[r2SCAN+U] lammerite-β (Cu3(AsO4)2) in P21/c: Curie Weiss temperature = -36 K
[r²SCAN] Ba₂CuGe₄Pd₃ in P4̄m2: interband ε2 (3 eV) = 6.1, interband ε2 (5 eV) = 6.8